| Crystal | Symmetry | System | Method | Remark | Result |
|---|---|---|---|---|---|
| Cl_i in a-Ga-Zn-O (Ga:Zn = 1:5) | - | mean over sites, Fermi level at the conduction band minimum, against ½Cl2 | DD-PBE0 | a learned potential made the glass; not checked against measurements | ΔE_f (charge -1) -1.88 eV |
| Cl/Si0.5Ge0.5(100)-(2×1) at a coverage of 1 Cl per dimer atom | - | recoil ejection of Cl from the surface, kick 25° from the outward normal at a random open azimuth to the Cl atom, which has 1 Cl-Ge bond to the surface and is outermost, 1.22 nm² cell at 0 K | HSE06 on r2SCAN geometries | not checked against measurements | single-point removal energy of neutral Cl with no geometry optimization 3.54 eV |
| gas-phase dissociation GaMe2(NC4H8)⁺ → GaMe(NC4H8)⁺ + CH3 | - | ligand: pyrrolidino | ωB97M-V//ωB97X-D3(BJ) | not checked against measurements | fragmentation energy at 0 K 2.09 eV |
| Ir(111), with a quarter layer of O in fcc hollows (2×2) | - | Cl atom (in CH3Cl2Si; bonded to Si) of reacted SiMeCl3 (split into CH3Cl2Si (on Ir and O) and Cl (on Ir)), coverage 0.98 per nm² | r2SCAN ΔSCF on r2SCAN+rVV10 geometries | not checked against measurements; other products may be lower | core-level Cl 2p3/2 binding-energy shift (relative to Cl bonded to Si in gaseous SiMeCl3, after adding the adsorbate-free surface's work function) -1.25 eV; initial-state part of the Cl 2p3/2 shift (relative to Cl bonded to Si in gaseous SiMeCl3, after adding the adsorbate-free surface's work function) 0.30 eV; final-state (screening) part of the Cl 2p3/2 shift (relative to Cl bonded to Si in gaseous SiMeCl3, after adding the adsorbate-free surface's work function) -1.55 eV |
| heavily cadmium-doped GaAs (F-43m, 1.4×10²¹ dopant atoms/cm³ on 6.25% of the gallium sites) | - | periodic array of neutral dopants, at the undoped r2SCAN lattice, no spin-orbit coupling | TASK on r2SCAN geometries | the same calculation in HSE06 missed its lab check | computed change in E_g with doping (host-like valence edge to host-like conduction edge) -0.048 eV |
| c-Si | - | substitutional Se atom next to a monovacancy, charge +1, spin 1/2, about Cs symmetry, nucleus: Si with 3 Si at 2.36 to 2.48 Å, 3.68 Å from the atom with the most spin, mean of 2 alike | hybrid DFT (HSE06) | the isotropic part lacks core polarization | smallest-magnitude principal value of the ²⁹Si hyperfine tensor -32.5 MHz; ²⁹Si hyperfine parameter A_2 (principal values ordered by magnitude) -34.2 MHz; ²⁹Si A-tensor eigenvalue of greatest magnitude -40.4 MHz |
| B-Nb2O5 | No. 15 | H at an interstitial site, with the pure elements as reservoirs | rev-vdW-DF2 with HSE06 band edges | a lower state may be missing; not checked against measurements | formation energy (E_F = E_g/2) -1.07 eV; thermodynamically stable charge state at E_F = E_VBM + E_g/2 1 e |
| a-InGaZnO4 with surface OH (rearranged structure) after OH → Cl exchange at 3.4 sites/nm² | - | removal of one surface atom as GaCl3(g), 1.16 nm² cell | HSE06//r2SCAN+rVV10 | not checked against measurements; a rebuilt layer, which a real surface needn't reach; an upper bound; one patch of a glass that a learned potential made | E_rem, lowest value among the sites found, any ligands sourced from the surface 4.81 eV |
| amorphous phase of In-Ga-Zn-O with 1:1:2 cation stoichiometry | - | Zn atom (bonded to 5 O; to 4 O without the defect; 2.05 Å from the defect) at an O vacancy (charge +2; the missing O was bonded to 1 In and 3 Zn; nearest metals Zn at 2.0 Å, Zn at 2.0 Å, Zn at 2.3 Å, In at 2.4 Å and In at 3.3 Å) | LAK on r2SCAN geometries | such values missed their lab check; a learned potential made the glass; includes a lasting rearrangement of the glass; the sign means little, as η is near 1 | ⁶⁷Zn NMR quadrupolar coupling parameter C_Q -14.7 MHz |
| SiMe3Cl adsorbed on fluorinated monoclinic ZrO2(-111), with 18.0 F per nm² | - | coverage 0.75 per nm², intact | rev-vdW-DF2//r2SCAN+rVV10 | not checked against measurements; the surface is metastable, as it has a lower form; a bond of the surface opens | E_ads (negative for stable adsorption) -0.53 eV |
| 3C-SiC | F-43m | Re on C's site | DFT (r2SCAN) | - | nearest-neighbour distance d_NN of Re (neighbour: Si), charge +3 2.26 Å; off-center distance of the Re dopant, charge state +3 0.92 Å; nearest-neighbour distance d_NN of Re (neighbour: Si), charge +2 2.23 Å; off-center distance of the Re dopant, charge state +2 0.93 Å; nearest-neighbour distance d_NN of Re (neighbour: Si), charge +1 2.21 Å; off-center distance of the Re dopant, charge state +1 0.95 Å |
| amorphous oxide of In and Ga in the atomic ratio 1:2 | - | Ga atom (bonded to 4 O at 1.80 to 1.88 Å), defect-free, quenched sample 2 | HSE06 on r2SCAN geometries | such values missed their lab check; a learned potential made the glass; the sign means little, as η is near 1 | ⁷¹Ga quadrupole coupling constant (C_Q) -12.5 MHz |